DFT results

Within DFT-PBEsol, the H interstitial neighboring the H interstitial in h-boron nitride (at the measured lattice, charge 0, nearly C2h symmetry, local vibrational mode: the only one, mainly a stretch of H-H) is found to have a harmonic wavenumber of 4193 cm-1. Within rev-vdW-DF2, the band of the antisymmetric B-H stretch of BH2 bonded to Ge and Si (one mode per cell) at the reacting site after the step BH3(g) + H* → BH2* + H2(g) (at a surface Ge atom next to Si) on Si(001)-(2×1):H surface (2.4 nm² supercell) (remark: the product may have lower forms) is found to have a harmonic wavenumber of 2600 cm-1. Ba on Hf's site next to N on O's site in monoclinic HfO2 in P21/c (charge +2, at a 3-fold site of O, C1 symmetry, local vibrational mode: the highest of 2, mainly a stretch of O-N) was studied in DFT (r2SCAN) (remark: its lab check passed, but had no case like this), where its harmonic wavenumber equals 1122 cm-1, its harmonic wavenumber (¹⁵N in place of ¹⁴N at the defect's N) equals 1099 cm-1 and its harmonic wavenumber (¹⁸O in place of ¹⁶O at an O 1.34 Å from the defect's N) equals 1104 cm-1. The band of the Si-C stretch of CH3 bonded to Si (mixed with the skeletal bend at Si bonded to C and three N; the higher in wavenumber of 2 such; one mode per cell) at the reacting site after the step N-H* + SiMe2(NMe2)2 → N-SiMe(NMe2)2* + CH4 on β-Si₃N₄(0001) with surface densities of 6.0 nm⁻² for NH₂ and 6.0 nm⁻² for NH (1.5 nm² supercell) was studied in DFT-PBEsol (remark: such values missed their lab check in r2SCAN+rVV10; the product may have lower forms), where its harmonic wavenumber equals 737 cm-1. Within rev-vdW-DF2, the band of the rock of CH3 bonded to N (mixed with the antisymmetric deformation of CH3 bonded to N; the highest in wavenumber of 5 such; one mode per cell) at the reacting site after the step O-H* + SiMe2(NMe2)2 → O-SiMe(NMe2)2* + CH4 on α-cristobalite SiO2(101) with 4.9 single silanols per nm² (1.6 nm² cell) (remark: such values missed their lab check in r2SCAN+rVV10; the product may have lower forms) is found to have a harmonic wavenumber of 1286 cm-1. Within HSE06 at r2SCAN's lattice, the C interstitial in α-alumina (charge 0, C1 symmetry, local vibrational mode: the highest of 2, mainly a stretch of O-C) (remark: its lab check passed, but had no case like this) is found to have a harmonic wavenumber of 1450 cm-1. Within HSE06 at r2SCAN's lattice, Al replacing Ga neighboring interstitial O in monoclinic IGZO in P2/m (Ga and Zn ordered in rows, charge +1, C1 but nearly Cs symmetry, local vibrational mode: the 3rd highest of 3) (remark: its lab check passed, but had no case like this; may lie within the host's longitudinal optical band) is found to have a harmonic wavenumber of 707 cm-1. Within r2SCAN+rVV10, the band of the twist of CH2 bonded to C and N (3 modes per cell) at the reacting site after the step N-H* + Hf(NEtMe)4 → N-Hf(NEtMe)3* + HNEtMe on AlN(10-10), with one NH2 on each top Al and one H on each top N (0.9 nm² cell) (remark: noisy force constants; the product may have lower forms) is found to have a harmonic wavenumber (intensity-weighted mean) of 1325 cm-1.